formula	case	theory	remark	result
single Re atom on suspended single-layer 1H-NbS2 with one V_S in the top face	where it lands from above	rev-vdW-DF2	the same calculation in r2SCAN+rVV10 missed its lab check	height above the sheet's mid-plane 1.72 Å
lone vanadium atom on a free-standing one-layer GaS membrane with one missing S atom in the top face	where it lands from above	r2SCAN+rVV10	this method missed its lab check	height above the sheet's mid-plane 2.77 Å
one Sn atom on free-standing monolayer 1H-MoTe2 with one Te vacancy in the upper face	where it lands from above	r2SCAN+rVV10	this method missed its lab check	height above the sheet's mid-plane 2.24 Å
Sc adatom on free-standing h-BN monolayer with one 90°-rotated bond (Stone-Wales defect)	at its deepest site	r2SCAN+rVV10	-	height above the sheet's mid-plane -1.33 Å; Bader charge of Sc 1.78 e; Hirshfeld moment of Sc 0.33 μB; net spin moment 1 μB; shortest Sc-N distance 1.97 Å; shortest Sc-B distance 2.33 Å
one Ca atom on free-standing monolayer 1H-MoSe2 with O in place of one Se of the upper face	at the transition state for passing through	r2SCAN+rVV10	-	height above the sheet's mid-plane -1.94 Å; Bader charge of Ca 1.41 e; Hirshfeld moment of Ca 0.09 μB; net spin moment 0.0 μB; shortest Ca-Se distance 2.55 Å; shortest Ca-Mo distance 2.94 Å
one Sc atom on a substrate-free 1T-HfSe2 single layer with an isolated Se vacancy in the upper atomic plane of Se	at the transition state for passing through	r2SCAN+rVV10	-	height above the sheet's mid-plane 0.02 Å; Bader charge of Sc 1.57 e; shortest Sc-Se distance 2.50 Å; shortest Sc-Hf distance 3.08 Å; deformation energy of the sheet 3.78 eV
single Pb atom on unsupported 1H-phase TaS2 monolayer with one substitutional O at an upper-face S site	at the transition state for passing through	rev-vdW-DF2	-	height above the sheet's mid-plane 0.88 Å; Bader charge of Pb 0.46 e; Hirshfeld moment of Pb 0.00 μB; net spin moment 0.0 μB; shortest Pb-S distance 2.58 Å; shortest Pb-Ta distance 2.94 Å
single Ca atom on suspended single-layer 1H-WSe2 with one V_Se in the top face	where it lands from below	r2SCAN+rVV10	this method missed its lab check	height above the sheet's mid-plane -3.50 Å
one Fe atom on free-standing monolayer 1H-MoSe2 with a vacancy of one Mo and three of its Se neighbours (cut from the upper face)	where it lands from below	r2SCAN+rVV10	this method missed its lab check	height above the sheet's mid-plane -0.16 Å